First-principles data

Compound & Symmetry & Case & Functional & Result \\
\hline
BaCu(SeO3)2 & P21/c & - & r2SCAN & pressure coefficient of the band gap dE_g/dP 17.3 meV/GPa; calculated volumetric deformation potential of the energy gap -0.66 eV; calculated direct-gap volume deformation potential aV 1.54 eV; logarithmic volume derivative of the magnetic moment 0.02; bulk modulus 38.0 GPa \\
Co2 F8 Ni1 Sr1 & P2/m, monoclinic & - & r²SCAN+U & C11 67.9 GPa; C12 52.6 GPa; C13 50.7 GPa; C22 158 GPa; C23 50.4 GPa; C33 86.0 GPa \\
Ca2 In8 Ir1 & P4/mmm, tetragonal & 193Ir Mössbauer spectrum & r2SCAN & δIS (Ir, rel. to Ir metal) -0.62 mm/s \\
Cr6 P4 Ti1 & P-6m2, hexagonal & - & r2SCAN & DOS at EF 0.40 per eV per atom \\
O1 Sc3 Y1 & P21/c, monoclinic & - & r2SCAN & bulk modulus B 68 GPa \\
La4 Si1 Zn3 & P4/mmm, tetragonal & - & r2SCAN & number of electrons in occupied 3p states per Si atom 2.8; centre of gravity of the occupied Si 3p states with respect to the Fermi energy -1.71 eV \\
Fe1 Pd9 Ta2 & P4/mmm, tetragonal & - & r2SCAN & density of states at the Fermi energy including spin-orbit interaction 0.25 per eV per atom \\
Ni1 Sc3 Zn1 & Cmcm, orthorhombic & - & r2SCAN & first-neighbor distance r(Sc–Ni) 2.78 Å; first-neighbor distance r(Sc–Zn) 2.79 Å \\